DFT results

When Sr₃CaS₄ [P4/mmm] is calculated with DFT (r2SCAN), the volume is 26.6 Å³ per atom.